Simulation summary

Crystal  System  Functional  Remark  Defect charge state q at the Fermi level of the electrode [e]  Number of electrons donated to the metal gate by the defect, Bader partitioning  Charge state of the F atom by Bader charge partitioning [e]
F at O's lattice site in an m-ZrO2(010) stack between TiN(001) electrodes, excess O 5.5 nm⁻²  3-fold Zr-coordinated site in m-ZrO2, 4.6 Å from the electrode's outermost plane at interface 1, 9.2×10¹³ cm⁻²  LAK  one site in one model  1  0.38  -0.82